Computed values

compound	space group	theory	result
monoclinic AgAu4Sn	C2/m, monoclinic	r²SCAN	smallest gold–gold separation d_min 2.93 Å; dNN(Au–Sn) 2.93 Å; dNN(Ag–Au) 2.94 Å
rhombohedral Mn3Sn2Se2	R-3m, rhombohedral	r²SCAN	dNN(Mn–Se) 2.43 Å; dNN(Mn–Sn) 2.91 Å
cubic Ce6Mg23Sn	Fm-3m, cubic	r²SCAN	smallest magnesium–magnesium separation d_min 2.99 Å; dNN(Ce–Sn) 3.17 Å
orthorhombic CaPt2Al4	Pnma, orthorhombic	r²SCAN	dNN(Pt–Al) 2.53 Å; dNN(Ca–Al) 3.01 Å
cubic ScNiZnAl	F-43m, cubic	r²SCAN	dNN(Ni–Al) 2.67 Å; dNN(Sc–Ni) 2.67 Å; dNN(Sc–Zn) 2.67 Å
BiF3	Pnma	r²SCAN	dNN(Bi–F) 2.27 Å
monoclinic osmium tetroxide (OsO4)	C2/c, monoclinic	r2SCAN+rVV10	dNN(Os–O) 1.70 Å
K2LiCaI5	Cmc21	r2SCAN+rVV10	dNN(Li–I) 2.66 Å; dNN(Ca–I) 3.08 Å; dNN(K–I) 3.46 Å
tetragonal CaAgTeF	P4/nmm, tetragonal	r²SCAN	dNN(Ca–F) 2.40 Å; dNN(Ag–Te) 2.90 Å
Li6Np2O7	P-1	r²SCAN	dNN(Li–O) 1.88 Å; dNN(Np–O) 2.15 Å
tetragonal Rh2AuIn2	P4/mbm, tetragonal	r²SCAN	dNN(Rh–In) 2.64 Å; dNN(Rh–Au) 2.88 Å
tetragonal Pd2HfIn	P4/mmm, tetragonal	r²SCAN	dNN(Pd–Hf) 2.79 Å; dNN(Pd–In) 2.95 Å
monoclinic FeCo3	P2_1/m, monoclinic	r²SCAN	smallest cobalt–cobalt separation d_min 2.42 Å; dNN(Fe–Co) 2.42 Å
monoclinic Rh2GeSb	P2_1/m, monoclinic	r²SCAN	dNN(Rh–Ge) 2.46 Å; dNN(Rh–Sb) 2.60 Å
C4H8N2O4	Pbca	r2SCAN+rVV10	dNN(H–O) 1.00 Å; dNN(H–N) 1.02 Å; dNN(C–H) 1.10 Å; dNN(C–O) 1.24 Å
monoclinic Fr5AmO6	C2/m, monoclinic	r²SCAN	dNN(Am–O) 2.01 Å; dNN(Fr–O) 2.94 Å
tetragonal La2AgZn	P4/mmm, tetragonal	r²SCAN	dNN(La–Zn) 3.23 Å; dNN(La–Ag) 3.32 Å
monoclinic Ca3Pd2Sb4	C2/m, monoclinic	r2SCAN+rVV10	dNN(Pd–Sb) 2.69 Å; dNN(Ca–Pd) 2.99 Å; dNN(Ca–Sb) 3.24 Å
Rb2PtNpO6	I4/mmm	r²SCAN	dNN(Np–O) 1.84 Å; dNN(Pt–O) 1.92 Å; dNN(Rb–O) 2.96 Å
Sr3Mg2Au3In	Amm2	r²SCAN	dNN(Mg–Au) 2.83 Å; dNN(Au–In) 2.95 Å; dNN(Sr–Au) 3.21 Å
TmI3	C2/m	r2SCAN+rVV10	dNN(Tm–I) 2.98 Å
CrVO2Br2	Pmm2	r2SCAN+U+rVV10	dNN(Cr–O) 1.97 Å; dNN(V–O) 1.98 Å; dNN(Cr–Br) 2.48 Å; dNN(V–Br) 2.52 Å
triclinic iron(II,III) sulfide (Fe3S4)	P-1, triclinic	r²SCAN	dNN(Fe–S) 2.23 Å
NbNiAl	Amm2	r²SCAN	smallest nickel–nickel separation d_min 2.38 Å; dNN(Ni–Al) 2.40 Å; dNN(Nb–Ni) 2.79 Å
MnRh6Al5	Cmmm	r²SCAN	dNN(Rh–Al) 2.56 Å; dNN(Mn–Rh) 2.61 Å
Li2PbPuCl8	P-1	r2SCAN+U	dNN(Li–Cl) 2.34 Å; dNN(Pu–Cl) 2.58 Å; dNN(Pb–Cl) 2.84 Å
tetragonal CsTlSnCl4	I4mm, tetragonal	r2SCAN+rVV10	dNN(Sn–Cl) 2.61 Å; dNN(Tl–Cl) 2.90 Å; dNN(Cs–Cl) 3.32 Å
CePuO4	R-3m	r2SCAN+U	dNN(Pu–O) 2.34 Å; dNN(Ce–O) 2.35 Å
tetragonal Ti3WNi2	P4/mmm, tetragonal	r²SCAN	dNN(Ti–Ni) 2.58 Å; dNN(Ti–W) 2.68 Å
tetragonal C24H24BN	I-42m, tetragonal	r2SCAN+rVV10	dNN(H–N) 1.02 Å; dNN(C–H) 1.08 Å; smallest carbon–carbon separation d_min 1.39 Å; dNN(C–B) 1.64 Å
monoclinic Cd2PdPuO6	C2/m, monoclinic	r²SCAN	dNN(Pu–O) 1.88 Å; dNN(Pd–O) 2.00 Å; dNN(Cd–O) 2.17 Å
CuAu3F9	C2221	r²SCAN	dNN(Cu–F) 1.88 Å; dNN(Au–F) 1.92 Å